Q: What does r2SCAN+rVV10 with HSE06 band edges give for HoTl(111) [Pm-3m] on an InF3(0001) [R-3c] substrate (remark: this method failed a lab check: a barrier's change between two metals on one substrate; 4f levels left out)?
A: The n-type Schottky barrier is 0.0180 eV and the p-type Schottky barrier is 6.42 eV.

Task: estimate the r2SCAN+rVV10 result for the AlSb(110) [F-43m]/ZnSe(100) [F-43m] interface.
Answer: work of separation W_sep 0.892 J/m2, shortest distance across the interface 2.38 Å and interface dipole -1.14 eV

Task: estimate the dielectric-dependent PBE0 result for a-Ga0.8Zr0.2O1.6 on top of GaN (remark: a learned potential made the glass).
Answer: theoretical energy gap of the insulator 5.12 eV

Task: estimate the r2SCAN+rVV10 with HSE06 band edges result for NiAl(110) [Pm-3m] on a Sc2O3(110) [Ia-3] substrate (remark: this method failed a lab check: a barrier's change between two metals on one substrate).
Answer: n-type Schottky barrier 1.81 eV and p-type Schottky barrier 3.88 eV

Q: What does r2SCAN give for cubic CoNi3Si8 (Pm-3m)?
A: The crystal density is 4.98 g/cm³, the ΔE vs. competing phases is -18 meV/atom, the cohesive energy per atom is 5.07 eV/atom and the Fermi-level density of states is 0.14 per eV per atom.

Task: estimate the r2SCAN+rVV10 result for the Ge(110) [Fd-3m]/Bi2O2Se(103) [I4/mmm] interface.
Answer: work of separation W_sep 1.04 J/m2, shortest distance across the interface 1.81 Å and interface dipole 0.0645 eV

Q: What does r2SCAN+rVV10 give for LaPO4(010) with a Cr(110) overlayer (remark: this method failed a lab check: a work of adhesion's change between two substrates)?
A: The work of separation W_sep is 0.910 J/m2, the metal–substrate work of adhesion Wa (not exceeding 2σ_metal) is 0.911 J/m2 and the Young contact angle θY is 135 °.

Task: estimate the r2SCAN result for Hf3Zr3BeGe2 (P-62m).
Answer: elastic shear modulus 78 GPa and elastic modulus (E) 194 GPa

Q: What does r2SCAN+rVV10 give for the InSb(110) [F-43m]/BaZnO2(10-10) [P3_121] interface?
A: The work of separation W_sep is 1.01 J/m2, the shortest distance across the interface is 2.11 Å and the interface dipole is 0.668 eV.

Q: What does r2SCAN+rVV10 give for P63/mmc GaS(0001) on F-43m BeS(110), fit 2?
A: The work of separation W_sep is 0.193 J/m2, the shortest distance across the interface is 3.46 Å and the interface dipole is -0.000963 eV.

Q: What does r2SCAN+rVV10 give for Fm-3m CaF2(110) on Cmc21 SrBi2Ta2O9(100), fit 2?
A: The shortest distance across the interface is 2.21 Å.

Task: estimate the r2SCAN+rVV10 result for the Mg(0001) [P6_3/mmc]/TbTe(100) [Fm-3m] interface.
Answer: work of separation W_sep 0.677 J/m2, shortest distance across the interface 3.01 Å and contact potential difference Φ(film) − Φ(substrate) 0.556 eV

Q: What does r2SCAN give for orthorhombic HfNF (Imma)?
A: The negative of the reaction energy with solid Cu is 0.00 eV per Cu atom and the first-stage gravimetric Cu uptake capacity is 0.0 %.

Task: estimate the r2SCAN+rVV10 result for the PdCoO2(01-12) [R-3m]/HfB2(10-11) [P6/mmm] interface.
Answer: work of separation W_sep 2.85 J/m2, shortest distance across the interface 1.47 Å and contact potential difference Φ(film) − Φ(substrate) 0.630 eV

Task: estimate the r2SCAN result for the (121) orthorhombic Zr3P surface (Pnma).
Answer: surface formation energy 1.90 J/m2

Task: estimate the r2SCAN+rVV10 with HSE06 band edges result for R-3m Bi2Te2Se(0001) on R-3m Bi2Te3(0001).
Answer: band offset VBM(film) − VBM(substrate) -0.0246 eV and band offset CBM(film) − CBM(substrate) 0.0102 eV

Q: What does r2SCAN+rVV10 give for the Ti2AlC(0001) [P6_3/mmc]/C(110) [Fd-3m] interface, lattice match 4 (remark: this method failed a lab check: work of separation)?
A: The work of separation W_sep is 6.25 J/m2.

Task: estimate the r2SCAN+rVV10 result for the BaAg5(0001) [P6/mmm]/Pd3Sn(111) [Pm-3m] interface.
Answer: work of separation W_sep 2.38 J/m2, shortest distance across the interface 2.79 Å and contact potential difference Φ(film) − Φ(substrate) -0.516 eV

Q: What does r2SCAN+rVV10 with HSE06 band edges give for BN(0001) [P6_3/mmc]/AlInAs2(100) [P-4m2] [zincblende (110)]?
A: The band offset VBM(film) − VBM(substrate) is -1.33 eV and the band offset CBM(film) − CBM(substrate) is 2.78 eV.

Task: estimate the r2SCAN result for tetragonal Ta3Co (P4/mmm).
Answer: mean atomic volume 16.3 Å³ per atom

Task: estimate the r2SCAN result for cubic MgZr3O (Pm-3m).
Answer: magnetic moment 0.00 μB/atom

Q: What does r2SCAN+rVV10 give for monolayer MoSe2 on Bi(0001)?
A: The unrelaxed work of adhesion is 0.291 J/m2, the interfacial spacing is 3.33 Å, the contact work function is 4.04 eV and the E_vac(with sheet) − E_vac(without sheet) is 0.0576 eV.

Q: What does r2SCAN+rVV10 give for the BaF2(110) [Fm-3m]/LaAlO3(110) [Pm-3m] interface, lattice match 2?
A: The work of separation W_sep is 0.876 J/m2, the shortest distance across the interface is 1.86 Å and the interface dipole is -1.93 eV.

Q: What does r2SCAN+rVV10 give for the AlN(0001)B [P6_3mc]/SiC(111)A [F-43m] interface, lattice match 2?
A: The work of separation W_sep is 7.19 J/m2, the shortest distance across the interface is 1.82 Å and the interface dipole is -1.69 eV.

Task: estimate the r2SCAN+rVV10 result for the MoB(001) [I4_1/amd]/SnF3(100) [Fm-3m] interface (remark: this method failed a lab check: work of separation).
Answer: work of separation W_sep 0.434 J/m2

Task: estimate the r2SCAN result for hexagonal Sc3InO (P6_3/mmc).
Answer: theoretical VBM–CBM gap 0.00 eV

Task: estimate the r2SCAN+rVV10 with HSE06 band edges result for CuBr(110) [F-43m]/ScAlO3(100) [Pnma].
Answer: band offset VBM(film) − VBM(substrate) 3.36 eV and band offset CBM(film) − CBM(substrate) -0.991 eV

Q: What does r2SCAN+rVV10 with HSE06 band edges give for NaBr(100) [Fm-3m]/Sb2Se3(101) [Pnma], lattice match 2?
A: The band offset VBM(film) − VBM(substrate) is -1.09 eV and the band offset CBM(film) − CBM(substrate) is 2.91 eV.

Q: What does HSE06+SOC give for Ge/Si0.59375Ge0.40625 on Si0.78125Ge0.21875(001)?
A: The band offset CBM(second layer) − CBM(first layer) is -0.255 eV, the band offset VBM(first layer) − VBM(second layer) is 0.624 eV, the theoretical bandgap of the first layer is 0.570 eV and the theoretical bandgap of the second layer is 0.939 eV.

Task: estimate the r2SCAN result for the (110) orthorhombic CdIn2GeN4 surface (Pmn2_1).
Answer: surface formation energy 1.40 J/m2

Task: estimate the r2SCAN+rVV10 result for I41/a SrZnF4(112) on P41212 TeO2(110).
Answer: work of separation W_sep 0.615 J/m2, shortest distance across the interface 1.96 Å and interface dipole 0.605 eV

Q: What does r2SCAN+rVV10 give for the GaAs(110) [F-43m]/BaTiO3(110) [P4mm] interface?
A: The work of separation W_sep is 1.17 J/m2, the shortest distance across the interface is 1.95 Å and the interface dipole is 1.60 eV.